First-principles data

r2SCAN gives Rb2SrMgH6 (Fm-3m) a formation energy of -0.39 eV/atom.

r2SCAN predicts that Co2 Pd1 Ti1 (P4/mmm, No. 123) has a formation energy of -0.29 eV/atom.

r2SCAN predicts that La2Rh2Cd (P4/mbm) has a formation energy of -0.67 eV/atom.

r²SCAN+rVV10 gives C18H30N12NiO8S6 (P-1) a formation energy of -0.30 eV/atom.

r²SCAN+rVV10 gives Cl6 Ir1 Na1 Sr1 (P3̄1c, No. 163) a formation energy of -1.72 eV/atom.

r²SCAN+rVV10 predicts that Br9 Cd2 Rb3 Sr1 (P3̄m1, No. 164) has a formation energy of -1.67 eV/atom.

r2SCAN predicts that Ni3 Pt6 V1 (P2₁/m, No. 11) has a formation energy of -0.26 eV/atom.

r²SCAN+rVV10 predicts that Cl10 Co1 Gd6 (P1̄, No. 2) has a formation energy of -2.17 eV/atom.

r²SCAN+rVV10 predicts that Ag2 Pu1 Rb2 Te4 (C2/m, No. 12) has a formation energy of -0.95 eV/atom.

r2SCAN gives Na5 O6 Tc1 (C2/m, No. 12) a formation energy of -1.74 eV/atom.

r2SCAN predicts that Ga1 Ge2 Sn1 (I4̄2d, No. 122) has a formation energy of 0.09 eV/atom.

r2SCAN gives Mg1 O7 P2 Sn1 (P2₁/c, No. 14) a formation energy of -2.38 eV/atom.